{"compound": "Mo1 Si2", "space_group": "I4/mmm", "system": "suspended (110)-oriented film, 1.13 nm in thickness,, 5 atomic layers thick, top surface covered by an ordered nitrogen overlayer at 5.6 atoms nm⁻², T = 300 K, current ∥ [11̄0]", "method": "DFT (r2SCAN)", "remark": "not checked against measurements", "ballistic conductance per width (Fermi level shifted by -0.2 eV) [G₀/nm]": 2.65, "ballistic conductance per width (Fermi level shifted by -0.1 eV) [G₀/nm]": 2.57, "ballistic conductance per width (Fermi level shifted by +0.1 eV) [G₀/nm]": 4.59, "ballistic conductance per width (Fermi level shifted by +0.2 eV) [G₀/nm]": 5.02}
{"compound": "Co1 Si2", "space_group": "Fm3̄m", "system": "suspended (100)-oriented film, 1.24 nm in thickness,, 9 atomic planes, Si termination on each side, ordered F adsorption on the top surface at 7.1 atoms nm⁻², [001] transport at 300 K", "method": "PBEsol on rescaled r2SCAN geometries", "remark": "not checked against measurements", "ballistic conductance per width [G₀/nm]": 12.6, "ballistic conductance per cross-sectional area [×10¹⁵ S/m²]": 0.786, "ratio to the bulk's ballistic conductance per area": 0.975, "ratio to the bulk's conductivity (at the same constant relaxation time)": 0.737, "ratio to the clean film's ballistic conductance (along the same crystal direction)": 0.846}
{"compound": "As1 Nb1", "space_group": "I4₁md", "system": "suspended (001)-oriented film, 0.59 nm in thickness,, 4-atomic-layer asymmetric slab, ordered O adsorption on the Nb-terminated top side at 8.3 × 10¹⁴ atoms/cm², 300 K, conduction along the low-conductance in-plane <100> axis", "method": "PBEsol + non-self-consistent spin-orbit coupling on rescaled r2SCAN geometries", "remark": "not checked against measurements", "ballistic conductance per width [G₀/nm]": 3.01, "ballistic conductance per cross-sectional area [×10¹⁵ S/m²]": 0.399, "ratio to the bulk's ballistic conductance per area": 8.59, "ratio to the bulk's conductivity (at the same constant relaxation time)": 7.44}
{"compound": "Ru", "space_group": "P6₃/mmc", "system": "suspended (101̄0)-oriented film, 0.94 nm in thickness,, 8 atomic layers thick, both Ru surface layers 0.78 Å above the subsurface layer as cut, current in the [12̄10] direction at 300 K", "method": "PBEsol on rescaled r2SCAN geometries", "remark": "not checked against measurements; functionals differ widely on its moments", "ballistic conductance per width (Fermi level shifted by -0.2 eV) [G₀/nm]": 15.9, "ballistic conductance per width (Fermi level shifted by -0.1 eV) [G₀/nm]": 15.9, "ballistic conductance per width (Fermi level shifted by +0.1 eV) [G₀/nm]": 18.6, "ballistic conductance per width (Fermi level shifted by +0.2 eV) [G₀/nm]": 20.7}
{"compound": "MoP", "space_group": "P-6m2", "system": "free-standing 1.12 nm thick (10-10) film, 8 atomic layers, unlike faces with the top one P-terminated, with 9.7 N atoms/nm² adsorbed in an ordered layer on the top face, 300 K, current along [0001]", "method": "PBEsol on rescaled r2SCAN geometries", "remark": "not checked against measurements", "ballistic conductance per width [G₀/nm]": 8.73, "ballistic conductance per cross-sectional area [×10¹⁵ S/m²]": 0.607, "ratio to the bulk's ballistic conductance per area": 0.801, "ratio to the bulk's conductivity (at the same constant relaxation time)": 0.738, "ratio to the clean film's ballistic conductance (along the same crystal direction)": 0.990}
{"compound": "Ru2 Si1", "space_group": "Pnma", "system": "suspended (100)-oriented film, 0.44 nm in thickness,, [001] transport at 300 K, 10 atomic layers, two Ru-terminated surfaces with an as-cut outer Ru–Si interlayer distance of 0.18 Å", "method": "PBEsol on rescaled r2SCAN geometries", "remark": "not checked against measurements; functionals differ widely on its moments", "ballistic conductance per width (Fermi level shifted by -0.2 eV) [G₀/nm]": 3.01, "ballistic conductance per width (Fermi level shifted by -0.1 eV) [G₀/nm]": 3.04, "ballistic conductance per width (Fermi level shifted by +0.1 eV) [G₀/nm]": 2.20, "ballistic conductance per width (Fermi level shifted by +0.2 eV) [G₀/nm]": 2.32}
{"compound": "Ir", "space_group": "Fm-3m", "system": "free-standing 0.68 nm thick (110) film, 5 atomic layers, with 9.5 F atoms/nm² adsorbed in an ordered layer on the top face, 300 K, current along [001]", "method": "PBEsol + non-self-consistent spin-orbit coupling on rescaled r2SCAN geometries", "remark": "not checked against measurements; functionals differ widely on its moments", "ballistic conductance per width [G₀/nm]": 8.12, "ballistic conductance per cross-sectional area [×10¹⁵ S/m²]": 0.929, "ratio to the bulk's ballistic conductance per area": 0.477, "ratio to the bulk's conductivity (at the same constant relaxation time)": 0.196, "ratio to the clean film's ballistic conductance (along the same crystal direction)": 0.863}
{"compound": "TiSi", "space_group": "Pnma", "system": "free-standing 1.3 nm thick (100) film, 16 atomic layers, both faces Ti-terminated and cut 0.86 Å above the next Si layer, 300 K, current along [001]", "method": "RPBE on rescaled r2SCAN geometries", "remark": "not checked against measurements; very sensitive to the Fermi level", "ballistic conductance per width [G₀/nm]": 3.28, "ballistic conductance per cross-sectional area [×10¹⁵ S/m²]": 0.193, "ratio to the bulk's ballistic conductance per area": 0.824, "ratio to the bulk's conductivity (at the same constant relaxation time)": 0.488}